First-principles data

According to r²SCAN, monoclinic V2Ca2O7 (C2/m) has an average volume per atom of 14.8 Å3/atom.